Simulation summary

## Ta2B [I4/mcm]
RPBE//rev-vdW-DF2 results
remark: not checked against measurements; has imaginary modes
harmonic enthalpy of formation at 298 K: -0.544 eV/atom

## marcasite-type ruthenium diphosphide
RPBE//rev-vdW-DF2 results
remark: not checked against measurements
harmonic enthalpy of formation at 298 K (from solid Ru and black phosphorus): -0.606 eV/atom

## Ni2In-type Zr2Al
optB88-vdW//rev-vdW-DF2 results
harmonic enthalpy of formation at 298 K: -0.364 eV/atom

## β-Si3N4 [P63/m]
RPBE//rev-vdW-DF2 results
remark: not checked against measurements; has imaginary modes
harmonic enthalpy of formation at 298 K (from solid Si and N2 gas at 1 bar): -0.854 eV/atom

## delta-Ni2Al3
RPBE//rev-vdW-DF2 results
harmonic enthalpy of formation at 298 K: -0.593 eV/atom

## MoB [I41/amd]
optB88-vdW//rev-vdW-DF2 results
remark: not checked against measurements
harmonic enthalpy of formation at 298 K: -0.461 eV/atom

## rhombohedral aluminum carbide [R-3m]
RPBE//rev-vdW-DF2 results
remark: not checked against measurements
harmonic enthalpy of formation at 298 K: -0.095 eV/atom

## V4O7 [P-1]
optB88-vdW//rev-vdW-DF2 results
remark: not checked against measurements; open d shells are described poorly without a U
harmonic enthalpy of formation at 298 K (from solid V and O2 gas at 1 bar): -2.597 eV/atom

## rhodium monohydride [Fm-3m]
RPBE//rev-vdW-DF2 results
remark: not checked against measurements
harmonic enthalpy of formation at 298 K (from solid Rh and H2 gas at 1 bar): 0.085 eV/atom

## rhombohedral vanadium triiodide [R-3]
RPBE//rev-vdW-DF2 results
remark: not checked against measurements; open d shells are described poorly without a U
harmonic enthalpy of formation at 298 K (from solid V and I2 gas at 1 bar): -0.483 eV/atom

## Pd2N [Pnnm]
optB88-vdW//rev-vdW-DF2 results
remark: not checked against measurements; counts from a falsely ferromagnetic state of an element; has imaginary modes
harmonic enthalpy of formation at 298 K (from solid Pd and N2 gas at 1 bar): 0.567 eV/atom

## AlH3 [R-3c]
RPBE//rev-vdW-DF2 results
remark: not checked against measurements
harmonic enthalpy of formation at 298 K (from solid Al and H2 gas at 1 bar): 0.090 eV/atom

## MoP [P-6m2]
rev-vdW-DF2 results
remark: not checked against measurements
harmonic enthalpy of formation at 298 K (from solid Mo and black phosphorus): -0.678 eV/atom

## B20 PtAl [P213]
rev-vdW-DF2 results
harmonic enthalpy of formation at 298 K: -1.035 eV/atom

## Co5B16 [Pmma]
r²SCAN+rVV10//rev-vdW-DF2 results
remark: not checked against measurements
harmonic enthalpy of formation at 298 K: -0.128 eV/atom

## niobium tetrachloride [C2/m]
optB88-vdW//rev-vdW-DF2 results
remark: not checked against measurements
harmonic enthalpy of formation at 298 K (from solid Nb and Cl2 gas at 1 bar): -1.539 eV/atom

## tetranickel nitride [Pm-3m]
optB88-vdW//rev-vdW-DF2 results
remark: not checked against measurements
harmonic enthalpy of formation at 298 K (from solid Ni and N2 gas at 1 bar): 0.054 eV/atom

## RhZn13 [C2/m]
optB88-vdW//rev-vdW-DF2 results
remark: not checked against measurements
harmonic enthalpy of formation at 298 K: -0.119 eV/atom

## alpha-platinum(IV) iodide
RPBE//rev-vdW-DF2 results
remark: not checked against measurements
harmonic enthalpy of formation at 298 K (from solid Pt and I2 gas at 1 bar): -0.091 eV/atom

## gamma-Ni2Zn11
optB88-vdW//rev-vdW-DF2 results
remark: not checked against measurements
harmonic enthalpy of formation at 298 K: -0.139 eV/atom

## boron subphosphide [R-3m]
RPBE//rev-vdW-DF2 results
remark: not checked against measurements
harmonic enthalpy of formation at 298 K (from α-boron and black phosphorus): -0.292 eV/atom

## palladinite (palladium oxide)
optB88-vdW//rev-vdW-DF2 results
remark: not checked against measurements; counts from a falsely ferromagnetic state of an element
harmonic enthalpy of formation at 298 K (from solid Pd and O2 gas at 1 bar): -0.610 eV/atom

## rhodium(III) iodide [C2/m]
r²SCAN+rVV10//rev-vdW-DF2 results
remark: not checked against measurements
harmonic enthalpy of formation at 298 K (from solid Rh and I2 gas at 1 bar): -0.643 eV/atom

## fluorite-type PtAl2 [Fm-3m]
rev-vdW-DF2 results
harmonic enthalpy of formation at 298 K: -0.897 eV/atom